Computed values

r²SCAN ΔSCF gives a Ga atom (neighbours O at 1.82, 1.82 and 1.83 Å; H at 1.63 Å; nearest metal Zn at 2.66 Å; 1.63 Å from the defect) at interstitial H (charge -1; as H on metal; nearest metals Ga at 1.6 Å, Zn at 1.7 Å, In at 3.3 Å, Ga at 3.4 Å and In at 3.4 Å) in amorphous InGaZnO4 of low density (5.24 g/cm³) (remark: not checked against measurements; a learned potential made the glass; usually not the lowest form at this charge; without the cell's charged background, about 0.2 eV higher per unit of positive charge) a Ga 2p chemical shift in binding energy, referenced to the average of all Ga sites in the defect-free film of -0.04 eV. HSE06 ΔSCF on r²SCAN geometries predicts that a pair made of a substitutional C impurity at the O site and a substitutional Cl impurity at the O site in β-gallium oxide (charge +1, on the O site with 3 Ga at 1.84 to 1.94 Å, atom: Ga with 4 O at 1.93 to 2.32 Å, 1 C at 1.95 Å and 1 Cl at 2.42 Å, 1.9 Å from the defect) (remark: such values missed their lab check, which had only other elements) has a Ga 2p BE shift referenced to the same crystallographic site in the pristine host of 0.14 eV and a Ga 2p core-level binding energy shift relative to the average over Ga sites in the perfect crystal of 0.09 eV.